{"formula": "NbVFe₂", "sg": "P4/mmm, no. 123", "case": "Ta substitutional on vanadium, on 1 of 8 sublattice sites", "xc": "r2SCAN+rVV10", "remark": "doubtful", "substitution energy E_sub [eV]": 0.18}
{"formula": "Ca₂Ru₂O₇", "sg": "Imma, no. 74", "case": "Ir substitutional on Ru (site 1 of 2), on 1 of 8 sublattice sites", "xc": "BEEF-vdW", "remark": "doubtful", "DOS within ~0.4 eV of E_F [states/eV per atom]": 0.458, "spin polarization P close to the Fermi level [%]": 2.11, "M_tot per cell [Bohr magnetons]": 4.135, "maximum atom-resolved spin moment [Bohr magnetons]": 1.627}
{"formula": "Sc₂ZrO", "sg": "P6₃/mmc, no. 194", "case": "(101̄0) facet, 5.4 Å slab", "xc": "PBEsol", "remark": "doubtful: the average over energy may be far from the value at the Fermi level itself, and can even change the other way", "DOS within ~0.2 eV of E_F [states/eV per atom]": 1.036}
{"formula": "Ba₃Au₈Sn₃", "sg": "C2/m, no. 12", "case": "Cu substitutional on Au (8-fold site), Cu doping level: 12.5%", "xc": "PBEsol", "DOS within ~0.4 eV of E_F [states/eV per atom]": 0.419}
{"formula": "YTlSSe", "sg": "P6₃mc, no. 186", "xc": "PBEsol", "bulk modulus K [GPa]": 47}
{"formula": "Au₃Sb₂", "sg": "Ibam, no. 72", "xc": "LDA", "DOS within ~0.4 eV of E_F [states/eV per atom]": 0.414}
{"formula": "Pb2CdSe3", "sg": "P-3m1", "case": "neutral Cd interstitial, 24-atom cell", "xc": "DSH", "theoretical width of the largest electronic gap close to E_F [eV]": 0.388, "theoretical energy gap between occupied and unoccupied states [eV]": 0.388}
{"formula": "In₃Ga₃Se₄Te₂", "sg": "Cm, no. 8", "case": "nanosheet, layer count 2", "xc": "HSE06@PBE", "theoretical smallest valence-to-conduction band gap at the same k-point [eV]": 1.710}
{"formula": "SrMgAg", "sg": "P4/nmm", "xc": "PBEsol", "bulk modulus K [GPa]": 34}
{"formula": "Mg3IrZn8", "sg": "Cm", "case": "neutral Mg vacancy (next to 1 Ir, 3 Mg and 12 Zn), 36-atom cell, from the pure elements", "xc": "PBEsol", "defect formation enthalpy ΔH_f [eV]": 1.22}
{"formula": "MgCoF5", "sg": "C2/c", "case": "Au substituting for Mg, 1 in 8", "xc": "r²SCAN", "remark": "not the ground state", "M_tot per cell [Bohr magnetons]": 31, "maximum atom-resolved spin moment [Bohr magnetons]": 3.196}
{"formula": "Ni₅Cu₄", "sg": "I4/mmm, no. 139", "case": "(001) facet, 5.2 Å slab", "xc": "r²SCAN", "γ_surf [J/m²]": 2.18}
{"formula": "IrAg₂CuAl₄", "sg": "P3m1, no. 156", "case": "neutral Ag-on-Al antisite defect (next to 3 Ir), 32-atom host supercell, chemical potentials taken from the elemental phases", "xc": "PBEsol", "defect formation enthalpy ΔH_f [eV]": 1.89}
{"formula": "CuAsF5", "sg": "C2/c", "case": "sheet, 2 layers", "xc": "HSE06+D3", "remark": "not the ground state", "theoretical band gap [eV]": 3.72}
{"formula": "MgLa₂Si₂", "sg": "P4/mbm, no. 127", "case": "neutral La vacancy defect, simulation box of 30 atoms", "xc": "optB86b-vdW", "DOS within ~0.4 eV of E_F [states/eV per atom]": 0.570}
{"formula": "AuInBi", "sg": "R3̄m, no. 166", "xc": "PET-MAD-S 1.6 (machine-learned potential)", "polycrystalline shear modulus in the Voigt-Reuss-Hill approximation [GPa]": 12.21, "VRH Young's modulus [GPa]": 34.27, "Poisson's ratio (Hill)": 0.403, "polycrystalline P-wave velocity [km s⁻¹]": 2.600, "S-wave velocity of the polycrystalline material [km s⁻¹]": 1.048, "elastic Debye temperature θ_D [K]": 119.4}